DFT results

DFT-PBEsol run on RhMo (P-6m2), (11-20)-oriented surface, 5.5 Å thick film finished: surface energy σ = 2.94 J/m2
r2SCAN+D3(BJ) run on AlGa2As3 (P3m1), (11-20)-oriented surface, 10.1 Å thick film (remark: doubtful: it includes the strain energy of another functional's geometry) finished: surface energy σ = 0.92 J/m2